DFT results

At the PBEsol level, a 6-atom Ru cluster on bare monoclinic HfO2(-111) (lowest form found, unreacted with the surface) (remark: the same calculation in r2SCAN+rVV10 missed its lab check; rests on an intact structure that is metastable against reacting with the surface) shows a binding energy per atom against isolated adatoms (positive if bound) of 1.97 eV and an energy to detach one atom as an isolated adatom of 2.85 eV.

At the PBEsol level, 6-atom W nucleus on a Mo(110) substrate (most stable structure located, not reacted with the substrate) (remark: the same calculation in r2SCAN+rVV10 missed its lab check) shows a binding energy per atom against isolated adatoms (positive if bound) of 0.74 eV, an energy to detach one atom as an isolated adatom of 1.39 eV, an energy per atom relative to the bulk metal of 1.06 eV, a binding energy per atom against free atoms (positive if bound) of 8.08 eV, an energy to split into adsorbed clusters of 4 and 2 atoms of 1.43 eV and an energy to split into adsorbed clusters of 3 and 3 atoms of 2.01 eV.

At the RPBE level, a supported cluster of 5 molybdenum atoms on bare β-Mo2N(001) (most stable structure located, not reacted with the substrate) (remark: the same calculation in r2SCAN+rVV10 missed its lab check) shows a binding energy per atom against isolated adatoms (positive if bound) of 0.97 eV, an energy to detach one atom as an isolated adatom of 1.10 eV, an energy per atom relative to the bulk metal of 1.40 eV and a binding energy per atom against free atoms (positive if bound) of 4.25 eV.

At the RPBE level, the Rh_3 cluster on W(110) with a 1/2 ML (2×1) O overlayer in threefold hollows (best structure found, including reacted configurations) (remark: the same calculation in r2SCAN+rVV10 missed its lab check; it reacts with the surface, and a lower structure may well be missing) shows a binding energy per atom against isolated adatoms (positive if bound) of 0.54 eV, an energy per atom relative to the bulk metal of -0.03 eV and a binding energy per atom against free atoms (positive if bound) of 5.02 eV.

According to rev-vdW-DF2, Cu_4 on clean Ge(100)-p(2×2) with buckled dimers (most stable structure located, not reacted with the substrate) (remark: the same calculation in r2SCAN+rVV10 missed its lab check; an atom lies within the surface; may include a change of the surface itself; includes the cost of raising sunken adatoms to the surface; a cluster reacted with the surface in this method) has a binding energy per atom against isolated adatoms (positive if bound) of 0.35 eV and an energy to detach one atom as an isolated adatom of 0.16 eV.

At the PBEsol level, Al_6 on O-terminated TiN(111), O filling every site of the next N layer (most stable structure located, not reacted with the substrate) (remark: the same calculation in r2SCAN+rVV10 missed its lab check; a larger cell may hold a lower, longer shape; an idealized termination; the flat form isn't level) shows a binding energy per atom against isolated adatoms (positive if bound) of -0.21 eV, an energy to detach one atom as an isolated adatom of -0.44 eV, an energy per atom relative to the bulk metal of 0.28 eV, a binding energy per atom against free atoms (positive if bound) of 3.53 eV, an energy to split into adsorbed clusters of 4 and 2 atoms of -0.75 eV and an energy to split into adsorbed clusters of 3 and 3 atoms of -0.44 eV.

At the RPBE level, a 3-atom Pd cluster on Co(0001) (lowest form found, unreacted with the surface) (remark: the same calculation in r2SCAN+rVV10 missed its lab check) shows a binding energy per atom against isolated adatoms (positive if bound) of 0.17 eV, an energy to detach one atom as an isolated adatom of 0.32 eV and a binding energy per atom against free atoms (positive if bound) of 3.01 eV.

According to PBEsol, 5-atom Pd nucleus on a Cu(111) substrate (most stable structure located, not reacted with the substrate) (remark: the same calculation in r2SCAN+rVV10 missed its lab check) has a binding energy per atom against isolated adatoms (positive if bound) of 0.47 eV, an energy per atom relative to the bulk metal of 0.50 eV, a binding energy per atom against free atoms (positive if bound) of 3.95 eV and an energy to split into adsorbed clusters of 3 and 2 atoms of 0.99 eV.

According to r2SCAN+rVV10, cluster of 2 Au atoms on freestanding single-layer MoS2 with one S vacancy per 16 top-layer S sites (most stable structure located, not reacted with the substrate) (remark: this method missed its lab check; each separated part has a vacancy of its own) has a binding energy per atom against isolated adatoms (positive if bound) of -0.42 eV and an energy to detach one atom as an isolated adatom of -0.84 eV.

According to r2SCAN+rVV10, a 3-atom W cluster on bare WC(0001), ending in W (most stable structure located, not reacted with the substrate) (remark: this method missed its lab check) has a binding energy per atom against isolated adatoms (positive if bound) of 0.38 eV, an energy to detach one atom as an isolated adatom of 0.76 eV, an energy per atom relative to the bulk metal of 1.84 eV and a binding energy per atom against free atoms (positive if bound) of 6.51 eV.

According to PBEsol, 2-atom W nucleus on an Ag(111) substrate (most stable structure located, not reacted with the substrate) (remark: the same calculation in r2SCAN+rVV10 missed its lab check) has a binding energy per atom against isolated adatoms (positive if bound) of 2.12 eV, an energy to detach one atom as an isolated adatom of 4.25 eV, an energy per atom relative to the bulk metal of 4.27 eV and a binding energy per atom against free atoms (positive if bound) of 4.87 eV.

At the rev-vdW-DF2 level, Rh_2 on Si(100)-(2×1) fully terminated by H at one H per dimer atom (best structure found, including reacted configurations) (remark: the same calculation in r2SCAN+rVV10 missed its lab check; an atom lies within the surface; it reacts with the surface, and a lower structure may well be missing) shows a binding energy per atom against isolated adatoms (positive if bound) of 0.42 eV, an energy per atom relative to the bulk metal of 0.74 eV and a binding energy per atom against free atoms (positive if bound) of 5.37 eV.